DFT results

According to SCAN, HfZr4N5 in Immm (remark: doubtful: it includes the strain energy of another functional's geometry) has a formation energy of -1.99 eV per atom.
At the GGA-PBEsol level, SrScSn2Si2 in Amm2 shows a density of 5.189 g/cm³, a mean distance to the nearest neighbour of 2.886 Å, a lattice constant a of 6.292 Å, a lattice constant b of 4.245 Å, a lattice constant c of 10.21 Å and a mean distance from the Sc site to its 7 nearest neighbours of 3.120 Å.
According to TPSS, tetragonal Ni4ZnAl3 in P4/mmm has a density of states within about 0.2 eV of the Fermi level of 0.472 states/eV per atom.
At the SevenNet-0 (machine-learned potential) level, Pb2SnZrO6 in P4/mmm shows a lowest optical phonon at the zone centre (negative if imaginary) of -120.4 cm⁻¹.
At the LDA level, rhombohedral CdHgSSe in R3m (+2.4% uniaxial strain along [0001]) shows an energy relative to the unstrained cell of 3.126 meV/atom and a uniaxial stress, positive in tension of 1.627 GPa.
According to LDA, trigonal CdZnTe2 in P3m1 has a lowest optical phonon at the zone centre (negative if imaginary) of 33.84 cm⁻¹.
According to GGA-PBE, orthorhombic SnGeSi in Imm2 (+2% uniaxial strain along [100]) has a density of states within about 0.2 eV of the Fermi level of 0.071 states/eV per atom, an energy relative to the unstrained cell of 2.258 meV/atom and a uniaxial stress, positive in tension of 1.506 GPa.
According to GGA-PBEsol, α-Pt2Si (+3.6% biaxial strain in the (110) plane) has a strain normal to the (110) plane of -1.865 %.
According to MACE-MPA-0 (machine-learned potential), tetragonal HfZrSi2O8 in I-4m2 (at 3 GPa) has a volume of 11.0 Å³ per atom.
At the GGA-PBE level, monoclinic SnSi5C2Ge4 in Cm (+2.4% uniaxial strain along [100], other dimensions held) shows a mean distance to the nearest neighbour of 2.163 Å, a shortest distance from C to its first shell of neighbours of 1.922 Å and a longest distance from C to its first shell of neighbours of 2.287 Å.
According to PBEsol0, cubic Pb2HfTiO6 in Fm-3m (+2.25% biaxial strain in the (001) plane) (remark: doubtful: the step to a band edge, which was taken from another method's bands, may not hold here) has a calculated band gap of 4.43 eV.
At the r²SCAN level, trigonal HfMo3N4 in P-3m1 (-3% biaxial strain in the (0001) plane) shows a strain normal to the (0001) plane of 1.768 %.